Simulation summary

Formula  System  Functional  Distance from the Cl atom to its nearest neighbour, Sb (charge +1) [Å]  Displacement of the Cl atom from the lattice site (charge +1) [Å]  Distance from the Cl atom to its nearest neighbour, Sb (charge -1) [Å]  Displacement of the Cl atom from the lattice site (charge -1) [Å]
stibnite antimony(III) sulfide  Cl substitutional on S (Cl_S), 4c site, 3-fold coordinated by antimony, average site–Sb distance 2.75 Å  HSE06  2.75  0.05  2.50  0.15